Calculated properties

At the MS-PBEl level, Ca2ScBiO6 (Fm-3m) shows an enthalpy of formation of -2.2 eV atom⁻¹.